Calculated properties

Task: estimate the r²SCAN result for copper (Cu).
Answer: rigidity modulus 58 GPa and Young's modulus (Y) 154 GPa
When it is measured, the shear modulus is 44 GPa (approximate value) and the Young's modulus is 125 GPa (fcc).

Q: What does GGA-PBEsol give for Au$_{3}$Ga$_{5}$Sc$_{2}$ [No. 36]?
A: The phonon-limited electrical resistivity at 300 K in the lowest-resistivity direction is 18.73 micro-ohm cm, the maximum-to-minimum directional resistivity ratio is 3.91, the phonon contribution to the electrical resistivity at 77 K (Ziman formula) is 6.53 micro-ohm cm, the phonon-limited temperature coefficient of resistivity α (300 K) is 0.352 % per K, the electron momentum relaxation time at 300 K (Drude model) is 11.9 fs and the PBEsol plasma energy is 3.44 eV.